Crystal  Symmetry  Case  Functional  Remark  Calculated band-gap energy [eV]  experiment
monoclinic W2NbMo5  C2/m  -  HSE06  -  0.00  -
tetragonal MgAg2SnTe4  I-4  under uniaxial strain of -2.4% in the [100] direction  HSE06  -  1.15  -
trigonal CaZrP2O8  P-3m1  -  r2SCANh+SOC  -  5.05  -
orthorhombic GeSiC  Imm2  ε = +3% along [100], all other strain components zero  HSE12  doubtful  0.69  -
trigonal HfZr3Se6Te2  P3m1  biaxial ε∥ = +0.75%, (0001) plane  HSE06+D3(BJ)  -  0.00  -
trigonal InGa5Sb6  P3m1  -  BLYP+D3  -  0.00  -
rhombohedral LiCu3  R-3m  -  HSE06  -  0.00  -
Li2ScBS4  I-4  -  HSE12s+SOC  -  3.50  -
tetragonal CaLa2Ga3  P4/mmm  under uniaxial strain of -2.4% in the [001] direction  r2SCAN  -  0.00  -
monoclinic BeHgZn3S3Te2  Cm  -  r2SCAN  -  0.87  -
Sc2GaN3  I4/mmm  at 3 GPa  HSE06  -  1.48  -
orthorhombic La2Co4B2SiGe  Amm2  -  PBEsol  -  0.00  -
monoclinic InGaSSe  Cm  biaxial ε∥ = -1.5%, (001) plane  rev-vdW-DF2  -  1.09  -
Y4Se3STe2  C2  -  GLLB-SC  -  2.99  -
monoclinic NbVS5  P21/m  -  r2SCAN  -  0.19  -
trigonal Hf2N2S  P-3m1  under 2 GPa pressure  WC  -  0.79  -
monoclinic MgCd5S6  Cm  -  HSE06  -  2.44  -
triclinic AgGaP2Se2S4  P1  -  HSE06+D3(BJ)  -  1.79  -
PtCuTe4  P2/m  -  LDA  -  0.00  -
ScAlO3  R-3  -  LDA  -  4.52  -
Y3Sc5O4  C2  -  optB86b-vdW  -  0.00  -
monoclinic InGa2Te2Se  Cm  -  LDA  -  0.72  -
rhombohedral SnZnS2  R3m  under 1 GPa pressure  HSE06  -  1.35  -
hexagonal MoO3  P63  biaxial ε∥ = +1.2%, (10-10) plane  HLE16  -  2.21  unstrained MoO3 (Pnma): optical gap = 3.05 eV (approximate)
Ba4Te3O  Pm-3m  -  PBEsol  -  0.93  -
Pt5Pb3  Cmmm  -  HSE06  -  0.00  -
tetragonal SnPbGe2  P-4m2  -  LDA  -  0.00  -
tetragonal Mg6CuGa  I4/mmm  -  PBEsol  -  0.00  -
In7As4Sb3  R3m  -  r2SCAN+D4  -  0.00  -
tetragonal Nb4N5  I4/m  under uniaxial strain of -0.75% in the [100] direction  PBEsol+DMFT  -  0.00  -
tetragonal ReAlPb  P4/nmm  -  vdW-DF3-opt1  -  0.00  -
rhombohedral ZrSi5N8  R-3m  -  HSE06  -  2.93  -